Simulation summary

Compound; Case; Theory; Remark; E_th (thermochemical, 0 K) [eV]
gas-phase ion-pair formation e⁻ + Mo(PhEt)(CO) → Mo(CO)⁻ + PhEt⁺ + e⁻; PhEt: ethylbenzene; r2SCAN-D4//ωB97X-D3(BJ); "not checked against measurements; the double hybrid and the other functionals disagree; a ground state's spin is unsure"; 10.24